Simulation summary

Q: What does r²SCAN give for an O atom (bonded to 2 In and 1 Ga at 1.80 to 2.09 Å) in amorphous oxide with a metal composition of In:Ga:Zn = 3:2:1 (quenched sample no. 8, free of defects) (remark: such values missed their lab check; a learned potential made the glass)?
A: The quadrupole coupling C_Q of ¹⁷O is 4.17 MHz and the field-gradient asymmetry η is 0.18.

Task: estimate the HSE06 on r2SCAN geometries result for an O atom (bonded to 1 In and 2 Ga; 3.27 Å from the defect) at an O vacancy with one H 3.9 Å away (charge -1; as H on metal; the missing O was bonded to 2 Ga and 1 Zn; the metals nearest to the vacant site are Ga at 1.3 Å, Ga at 2.1 Å, In at 2.1 Å, Ga at 3.3 Å and Ga at 3.4 Å) in amorphous oxide with a metal composition of In:Ga:Zn = 1:2:1 (remark: such values missed their lab check; a learned potential made the glass; metals trap two of the electrons, and in HSE06 such forms are almost never as stable as charge +1).
Answer: quadrupole coupling C_Q of ¹⁷O 6.50 MHz

Q: What does LAK on r2SCAN geometries give for an O atom (bonded to 2 In and 1 Ga; 3.01 Å from the defect) at an O vacancy holding two H (charge +2; as one H on metal and a hydroxyl; the missing O was bonded to 2 In and 2 Ga; nearest metals Ga at 2.0 Å, In at 2.3 Å, Ga at 2.3 Å, In at 3.0 Å and In at 3.3 Å) in amorphous In-Ga oxide (In:Ga = 1:1) (remark: such values missed their lab check; a learned potential made the glass)?
A: The quadrupole coupling C_Q of ¹⁷O is 4.59 MHz.

Task: estimate the LAK on r2SCAN geometries result for an O atom (bonded to 4 In; 2.89 Å from the defect) at an O vacancy (charge 0; the missing O was bonded to 4 In; nearest metals In at 1.4 Å, In at 2.0 Å, In at 2.4 Å, In at 2.5 Å and Zn at 3.3 Å) in amorphous indium-zinc oxide (1:1 In:Zn) (remark: such values missed their lab check; a learned potential made the glass).
Answer: quadrupole coupling C_Q of ¹⁷O 2.74 MHz

Q: What does LAK on r2SCAN geometries give for an O atom (bonded to 3 In and 1 Ga; 3.02 Å from the defect) at interstitial H (charge -1; as a hydroxyl; nearest metals In at 2.4 Å, In at 2.5 Å, In at 2.5 Å, In at 2.9 Å and Ga at 3.2 Å) in amorphous indium-gallium oxide (2:1 In:Ga) (remark: such values missed their lab check; a learned potential made the glass; it may ionize in a larger cell; metals trap two of the electrons, and in HSE06 such forms are almost never as stable as charge +1; includes a lasting rearrangement of the glass)?
A: The quadrupole coupling C_Q of ¹⁷O is -2.38 MHz.

Q: What does r²SCAN give for an O atom (bonded to 1 Ga and 3 Zn; 3.99 Å from the defect) at interstitial H (charge +1; as a hydroxyl; nearest metals Zn at 2.4 Å, Ga at 2.4 Å, Zn at 2.4 Å, Ga at 2.6 Å and Zn at 3.0 Å) in amorphous gallium-zinc oxide (1:1 Ga:Zn) (remark: such values missed their lab check; a learned potential made the glass)?
A: The quadrupole coupling C_Q of ¹⁷O is 3.93 MHz and the field-gradient asymmetry η is 0.20.

Q: What does LAK on r2SCAN geometries give for an O atom (bonded to 4 In; 3.56 Å from the defect) at an O vacancy (charge 0; the missing O was bonded to 4 In; nearest metals In at 2.0 Å, In at 2.2 Å, In at 2.5 Å, In at 2.5 Å and In at 3.4 Å) in amorphous In2O3 (remark: such values missed their lab check; a learned potential made the glass; it may ionize in a larger cell)?
A: The quadrupole coupling C_Q of ¹⁷O is -3.01 MHz.

Q: What does HSE06 on r2SCAN geometries give for an O atom (bonded to 4 In; 3.26 Å from the defect) at an O vacancy (charge 0; the missing O was bonded to 4 In; nearest metals In at 1.5 Å, In at 2.2 Å, In at 2.2 Å, In at 2.5 Å and In at 3.7 Å) in amorphous In-Ga oxide (In:Ga = 3:1) (remark: such values missed their lab check; a learned potential made the glass; the sign means little, as η is near 1)?
A: The quadrupole coupling C_Q of ¹⁷O is -1.95 MHz.

Q: What does r²SCAN give for an O atom (bonded to 1 In, 1 Ga and 1 Zn; 2.87 Å from the defect) at an O vacancy holding one H (charge -1; as H on metal; the missing O was bonded to 1 In, 1 Ga and 1 Zn; nearest metals Ga at 1.7 Å, Zn at 1.7 Å, In at 2.4 Å, Ga at 2.6 Å and In at 2.9 Å) in a-InGaZnO4 (remark: such values missed their lab check; a learned potential made the glass; it may ionize in a larger cell; metals trap two of the electrons, and in HSE06 such forms are almost never as stable as charge +1)?
A: The quadrupole coupling C_Q of ¹⁷O is 4.59 MHz and the field-gradient asymmetry η is 0.14.

Q: What does r²SCAN give for an O atom (bonded to 2 Ga and 1 Zn at 1.82 to 1.89 Å) in amorphous gallium-zinc oxide (5:1 Ga:Zn) (quenched sample no. 5, free of defects) (remark: such values missed their lab check; a learned potential made the glass)?
A: The quadrupole coupling C_Q of ¹⁷O is 5.19 MHz and the field-gradient asymmetry η is 0.48.

Task: estimate the LAK on r2SCAN geometries result for an O atom (bonded to 3 In; 3.64 Å from the defect) at an O vacancy holding one H (charge -1; as H on metal; the missing O was bonded to 4 In; nearest metals In at 1.8 Å, In at 2.1 Å, In at 2.5 Å, In at 2.5 Å and Ga at 3.4 Å) in amorphous In-Ga-Zn oxide (In:Ga:Zn = 4:1:1) (remark: such values missed their lab check; a learned potential made the glass; it may ionize in a larger cell; metals trap two of the electrons, and in HSE06 such forms are almost never as stable as charge +1; the sign means little, as η is near 1).
Answer: quadrupole coupling C_Q of ¹⁷O 2.56 MHz

Task: estimate the HSE06 on r2SCAN geometries result for an O atom (bonded to 2 Ga and 2 Zn; 3.05 Å from the defect) at an O vacancy (charge 0; the missing O was bonded to 3 In and 1 Zn; nearest metals Zn at 1.7 Å, In at 2.0 Å, In at 2.2 Å, In at 2.8 Å and Zn at 3.0 Å) in amorphous oxide with a metal composition of In:Ga:Zn = 5:1:3 (remark: such values missed their lab check; a learned potential made the glass; it may ionize in a larger cell).
Answer: quadrupole coupling C_Q of ¹⁷O 1.94 MHz

Q: What does r²SCAN give for an O atom (bonded to 3 Ga at 1.82 to 2.03 Å) in amorphous In-Ga-Zn oxide (In:Ga:Zn = 1:4:1) (defect-free, quenched sample 4) (remark: such values missed their lab check; a learned potential made the glass)?
A: The quadrupole coupling C_Q of ¹⁷O is -4.15 MHz and the field-gradient asymmetry η is 0.56.

Q: What does HSE06 on r2SCAN geometries give for an O atom (bonded to 1 Ga and 2 Zn; 3.75 Å from the defect) at an O vacancy with one H 4.8 Å away (charge -1; as H on metal; the missing O was bonded to 1 In and 2 Zn; the metals nearest to the vacant site are In at 1.4 Å, Zn at 2.0 Å, Zn at 2.5 Å, Zn at 3.1 Å and Zn at 3.3 Å) in amorphous In-Ga-Zn oxide (In:Ga:Zn = 1:1:2) (remark: such values missed their lab check; a learned potential made the glass; metals trap two of the electrons, and in HSE06 such forms are almost never as stable as charge +1)?
A: The quadrupole coupling C_Q of ¹⁷O is 5.14 MHz.

Q: What does r²SCAN give for an O atom (bonded to 2 In and 1 Ga; 3.86 Å from the defect) at an O vacancy holding one H (charge -1; as H on metal; the missing O was bonded to 4 In; nearest metals In at 1.7 Å, In at 1.9 Å, In at 2.6 Å, In at 2.6 Å and In at 4.0 Å) in amorphous In-Ga-Zn oxide (In:Ga:Zn = 10:1:1) (remark: such values missed their lab check; a learned potential made the glass; it may ionize in a larger cell; metals trap two of the electrons, and in HSE06 such forms are almost never as stable as charge +1)?
A: The quadrupole coupling C_Q of ¹⁷O is 5.08 MHz and the field-gradient asymmetry η is 0.42.

Task: estimate the HSE06 on r2SCAN geometries result for an O atom (bonded to 3 In; 3.14 Å from the defect) at interstitial H (charge +1; as a hydroxyl; nearest metals Zn at 2.3 Å, Zn at 2.4 Å, In at 2.7 Å, Zn at 2.9 Å and In at 2.9 Å) in amorphous In-Zn oxide (In:Zn = 2:1) (remark: such values missed their lab check; a learned potential made the glass).
Answer: quadrupole coupling C_Q of ¹⁷O 4.87 MHz

Task: estimate the r²SCAN result for an O atom (bonded to 1 In and 2 Ga at 1.86 to 2.08 Å) in amorphous oxide with a metal composition of In:Ga:Zn = 2:3:1 (quenched sample no. 6, free of defects) (remark: such values missed their lab check; a learned potential made the glass).
Answer: quadrupole coupling C_Q of ¹⁷O 5.42 MHz and field-gradient asymmetry η 0.36

Task: estimate the LAK on r2SCAN geometries result for an O atom (bonded to 3 Ga; 3.17 Å from the defect) at an O vacancy (charge 0; the missing O was bonded to 2 Ga and 1 Zn; nearest metals Ga at 1.5 Å, Ga at 1.5 Å, Zn at 2.3 Å, Ga at 2.9 Å and Ga at 3.3 Å) in amorphous gallium-zinc oxide (2:1 Ga:Zn) (remark: such values missed their lab check; a learned potential made the glass; the sign means little, as η is near 1).
Answer: quadrupole coupling C_Q of ¹⁷O -3.84 MHz

Q: What does HSE06 on r2SCAN geometries give for an O atom (bonded to 2 Ga and 1 Zn; 3.81 Å from the defect) at an O vacancy with one H 4.0 Å away (charge -1; as H on metal; the missing O was bonded to 2 Ga and 2 Zn; the metals nearest to the vacant site are Ga at 1.3 Å, Zn at 1.8 Å, Zn at 2.0 Å, Zn at 3.1 Å and Ga at 3.6 Å) in amorphous oxide with a metal composition of In:Ga:Zn = 1:3:6 (remark: such values missed their lab check; a learned potential made the glass; metals trap two of the electrons, and in HSE06 such forms are almost never as stable as charge +1; includes a lasting rearrangement of the glass)?
A: The quadrupole coupling C_Q of ¹⁷O is 4.54 MHz.

Task: estimate the r²SCAN result for an O atom (bonded to 3 Ga at 1.84 to 2.08 Å) (the lower in coupling of 2 such) in amorphous In-Ga oxide (In:Ga = 1:5) (defect-free, quenched sample 8) (remark: such values missed their lab check; a learned potential made the glass).
Answer: quadrupole coupling C_Q of ¹⁷O 4.65 MHz and field-gradient asymmetry η 0.37

Task: estimate the HSE06 on r2SCAN geometries result for an O atom (bonded to 1 Ga and 2 Zn; 3.27 Å from the defect) at an O vacancy holding one H (charge -1; as H on metal; the missing O was bonded to 3 Ga; nearest metals Ga at 1.5 Å, Ga at 1.9 Å, Ga at 2.0 Å, Zn at 2.5 Å and Zn at 3.4 Å) in amorphous gallium-zinc oxide (1:2 Ga:Zn) (remark: such values missed their lab check; a learned potential made the glass; it may ionize in a larger cell; metals trap two of the electrons, and in HSE06 such forms are almost never as stable as charge +1).
Answer: quadrupole coupling C_Q of ¹⁷O 4.79 MHz

Q: What does LAK on r2SCAN geometries give for an O atom (bonded to 3 Ga; to 3 Ga and 1 Zn without the defect; 3.80 Å from the defect) at interstitial H (charge -1; as a hydroxyl; nearest metals Zn at 2.4 Å, In at 2.7 Å, In at 2.8 Å, In at 2.8 Å and Ga at 3.4 Å) in amorphous oxide with a metal composition of In:Ga:Zn = 4:2:3 (remark: such values missed their lab check; a learned potential made the glass; it may ionize in a larger cell; metals trap two of the electrons, and in HSE06 such forms are almost never as stable as charge +1; includes a lasting rearrangement of the glass)?
A: The quadrupole coupling C_Q of ¹⁷O is 3.96 MHz.

Q: What does HSE06 on r2SCAN geometries give for an O atom (bonded to 2 In and 1 Zn at 1.97 to 2.06 Å) in amorphous oxide with a metal composition of In:Ga:Zn = 5:1:6 (quenched sample no. 7, free of defects) (remark: such values missed their lab check; a learned potential made the glass)?
A: The quadrupole coupling C_Q of ¹⁷O is 6.61 MHz.

Task: estimate the LAK on r2SCAN geometries result for an O atom (bonded to 2 In and 2 Zn; to 2 In and 1 Zn without the defect; 3.24 Å from the defect) at interstitial H (charge -1; as a hydroxyl; nearest metals Zn at 2.5 Å, Zn at 2.7 Å, In at 2.8 Å, Zn at 2.8 Å and In at 3.1 Å) in amorphous indium-zinc oxide (1:2 In:Zn) (remark: such values missed their lab check; a learned potential made the glass; it may ionize in a larger cell; metals trap two of the electrons, and in HSE06 such forms are almost never as stable as charge +1; includes a lasting rearrangement of the glass).
Answer: quadrupole coupling C_Q of ¹⁷O -2.46 MHz

Q: What does r²SCAN give for an O atom (bonded to 1 Ga and 3 Zn; 3.67 Å from the defect) at an O vacancy with one H 4.2 Å away (charge -1; as H on metal; the missing O was bonded to 1 In and 3 Zn; the metals nearest to the vacant site are Ga at 1.5 Å, In at 1.8 Å, Zn at 2.5 Å, Zn at 2.6 Å and Zn at 3.3 Å) in amorphous oxide with a metal composition of In:Ga:Zn = 1:1:4 (remark: such values missed their lab check; a learned potential made the glass; metals trap two of the electrons, and in HSE06 such forms are almost never as stable as charge +1)?
A: The quadrupole coupling C_Q of ¹⁷O is 4.07 MHz and the field-gradient asymmetry η is 0.49.

Q: What does LAK on r2SCAN geometries give for an O atom (bonded to 2 Ga and 1 Zn; 3.82 Å from the defect) at an O vacancy (charge 0; the missing O was bonded to 1 In, 2 Ga and 1 Zn; nearest metals In at 1.6 Å, Ga at 2.0 Å, Zn at 2.1 Å, Ga at 2.2 Å and Zn at 3.6 Å) in amorphous oxide with a metal composition of In:Ga:Zn = 1:3:2 (remark: such values missed their lab check; a learned potential made the glass)?
A: The quadrupole coupling C_Q of ¹⁷O is 5.71 MHz.

Q: What does HSE06 on r2SCAN geometries give for an O atom (bonded to 2 In and 1 Ga at 1.85 to 2.18 Å) in amorphous indium-gallium oxide (1:2 In:Ga) (quenched sample no. 7, free of defects) (remark: such values missed their lab check; a learned potential made the glass)?
A: The quadrupole coupling C_Q of ¹⁷O is -2.90 MHz.

Q: What does r²SCAN give for an O atom (neighbours Zn at 1.99 Å (which has 4 O), In at 2.12 Å (4 O), In at 2.19 Å (6 O), In at 2.29 Å (5 O); 2.43 Å from the defect) at an O vacancy holding one H (charge +1; as H on metal; the missing O was bonded to 4 In; nearest metals In at 2.1 Å, In at 2.2 Å, In at 2.4 Å, In at 2.7 Å and Zn at 3.0 Å) in amorphous oxide with a metal composition of In:Ga:Zn = 2:1:3 (remark: such values missed their lab check; a learned potential made the glass; the sign means little, as η is near 1)?
A: The quadrupole coupling C_Q of ¹⁷O is -2.04 MHz and the field-gradient asymmetry η is 0.98.

Q: What does r²SCAN give for an O atom (bonded to 4 Zn; 3.08 Å from the defect) at an O vacancy holding two H (charge +2; as one H on metal and a hydroxyl; the missing O was bonded to 1 Ga and 3 Zn; nearest metals Ga at 1.7 Å, Zn at 2.1 Å, Zn at 2.1 Å, Zn at 2.3 Å and Zn at 3.4 Å) in amorphous gallium-zinc oxide (1:5 Ga:Zn) (remark: such values missed their lab check; a learned potential made the glass)?
A: The quadrupole coupling C_Q of ¹⁷O is -1.38 MHz and the field-gradient asymmetry η is 0.77.

Q: What does r²SCAN give for an O atom (bonded to 2 In and 1 Zn; to 3 In and 1 Zn without the defect; 2.18 Å from the defect) at an O vacancy holding one H (charge +1; as H on metal; the missing O was bonded to 2 In and 2 Zn; nearest metals Zn at 1.9 Å, Zn at 1.9 Å, In at 2.1 Å, In at 2.5 Å and Zn at 3.7 Å) in amorphous oxide with a metal composition of In:Ga:Zn = 3:1:1 (remark: such values missed their lab check; a learned potential made the glass; the sign means little, as η is near 1)?
A: The quadrupole coupling C_Q of ¹⁷O is 4.35 MHz and the field-gradient asymmetry η is 0.91.

Task: estimate the HSE06 on r2SCAN geometries result for an O atom (bonded to 2 In and 1 Zn; 1.56 Å from the defect) at interstitial H (charge -1; as a hydroxyl; nearest metals Zn at 2.5 Å, Zn at 2.6 Å, In at 2.7 Å, In at 2.7 Å and In at 2.8 Å) in amorphous indium-zinc oxide (5:1 In:Zn) (remark: such values missed their lab check; a learned potential made the glass; it may ionize in a larger cell; metals trap two of the electrons, and in HSE06 such forms are almost never as stable as charge +1).
Answer: quadrupole coupling C_Q of ¹⁷O 4.46 MHz